| Crystal | Symmetry | Functional | Absorption edge at α = 10 μm⁻¹ [eV] | Reflectivity R(λ = 589 nm) [%] | n(589 nm) | Imaginary part of the refractive index at 589 nm | n(193 nm) | Imaginary part of the refractive index at 193 nm |
|---|---|---|---|---|---|---|---|---|
| SnSiS2Te2 | P21 | rev-vdW-DF2 | 1.392 | 31.32 | 3.221 | 0.972 | 1.770 | 1.800 |
| BeCu2SnS4 | C2 | HSE06 | 2.460 | 26.72 | 3.120 | 0.236 | 2.280 | 1.512 |